DFT results

Crystal, Case, Method, Remark, Core-level In 3d binding-energy shift (relative to its element's mean in the defect-free film) [eV]
a-InGaZnO4 (cooling rate 3 K/ps), "In atom (neighbours O at 2.08, 2.22, 2.29, 2.38 and 2.39 Å; H at 1.79 Å; nearest metal Ga at 3.02 Å; 1.79 Å from the defect) at interstitial H (charge -1; as H on metal; nearest metals In at 1.8 Å, Ga at 2.1 Å, Ga at 2.6 Å, Ga at 2.8 Å and Ga at 2.8 Å)", r²SCAN ΔSCF, "not checked against measurements; a learned potential made the glass; usually not the lowest form at this charge; includes a lasting rearrangement of the glass; without the cell's charged background, about 0.2 eV higher per unit of positive charge", 0.04